## TiNbSi2As2 (P4mm), substitutional manganese on the titanium site, 1 out of 4
AM05 results
electronic DOS in a window of about ±0.4 eV centered on the Fermi energy: 0.341 states/eV per atom
spin polarisation of the electronic states near the Fermi level: 7.47 %
total magnetic moment per cell: 1.361 Bohr magnetons
largest atomic spin magnetic moment: 1.697 Bohr magnetons

## USi2 (uranium disilicide) (I41/amd)
r2SCAN meta-GGA results
electronic DOS in a window of about ±0.2 eV centered on the Fermi energy: 1.504 states/eV per atom

## V5Co8 (R-3m)
PET-OMat-S (machine-learned potential) results
formation energy from the elements: -0.09 eV/atom

## Co3Pd (10-10) (P63/mmc), slab thickness = 8.9 Å
PBEsol+DMFT results
maximum PM-phase persistent d-shell moment: 1.555 Bohr magnetons
instantaneous d-shell moment (maximum over sites): 1.870 Bohr magnetons
quasiparticle mass renormalisation: 4.013

## GaAl2As2Sb (P1), neutral gallium-on-arsenic antisite defect (site 2 of 4), 48-atom supercell
r2SCAN meta-GGA results
remark: doubtful: the moment doesn't fit the electron count, so bands are partly filled on this k-mesh
total magnetic moment per cell: 0.501 Bohr magnetons
largest atomic spin magnetic moment: 0.078 Bohr magnetons

## Fr2MgH4 (I4/mmm), neutral hydrogen vacancy (6-fold site), 35-atom supercell
r2SCAN meta-GGA results
average outward displacement of the defect's nearest neighbors: 0.176 Å
largest displacement magnitude among host-lattice atoms: 0.176 Å

## La3InO (R-3m)
r2SCAN-L results
electronic DOS in a window of about ±0.4 eV centered on the Fermi energy: 0.720 states/eV per atom

## BaPtGa (100) (P4/nmm), slab thickness = 6.9 Å
HSE12s results
calculated energy gap: 0.00 eV

## Ni3Ga (Pm-3m)
SCAN results
net spin moment: 0.25 μ_B/atom
expt.: Ni3Ga (Pm-3m): saturation moment per atom = 0.122 μB (doped with 1 at.% Fe; printed per Fe atom, magnetization)

## tetragonal barium peroxide, substitutional titanium on the barium site, 1 out of 8
mTASK results
calculated largest spacing between adjacent energy levels near the Fermi level: 3.468 eV
calculated gap between the highest occupied and lowest unoccupied levels: 3.468 eV

## Ti3Si5C8 (R3m)
r2SCAN meta-GGA results
formation energy from the elements: -0.28 eV/atom

## Hf2ZrS3Se3 (R3), substitutional bismuth on the zirconium site, 1 out of 4
rev-vdW-DF2 results
remark: doubtful: it includes the strain energy of another functional's geometry
ΔE_sub: 4.41 eV